Calculated properties

bare Ru(10-10) vs. a-SiO2 (4.1 OH/nm²), initial uptake of MoOCl4 with no inhibitor, 10 Pa precursor partial pressure; transition-state theory on optB88-vdW//r2SCAN+rVV10 (no better than guessing on published processes) (remark: r2SCAN+rVV10 missed its lab check on sticking probabilities; first steps on ideal surfaces, not a film's selectivity; one patch of a glass that a learned potential made; the slab has a lower form; this approach missed its lab check on selectivity; uptake on Ru(10-10) may be too high); base-10 logarithm of the uptake rate on Ru(10-10) relative to SiO2 at 250 °C: 1.1; base-10 logarithm of the uptake rate on Ru(10-10) relative to SiO2 at 400 °C: 1.9; base-10 logarithm of the uptake rate on Ru(10-10) relative to SiO2 at 550 °C: 2.4